| compound | case | functional | remark | ¹⁷O quadrupolar coupling constant C_Q [MHz] | η (EFG) |
|---|---|---|---|---|---|
| amorphous InGaZnO4 (cooled at 270 K/ps) | O atom (bonded to 3 Ga; 2.77 Å from the defect) at an O vacancy (charge +2; the missing O was bonded to 1 In and 2 Ga; nearest metals Ga at 2.1 Å, In at 2.2 Å, Ga at 2.4 Å, Zn at 3.0 Å and Ga at 3.0 Å) | r2SCAN | such values missed their lab check; a learned potential made the glass; includes a lasting rearrangement of the glass | 6.65 | 0.32 |